First-principles data

Formula	Space group	Method	Resistivity × MFP, worst axis [×10⁻¹⁶ Ω m²]
TiNi2P2	P-3m1, no. 164	DFT-r2SCAN	14.1
Mg2RhAl6	P-3m1	DFT-r2SCAN	20.5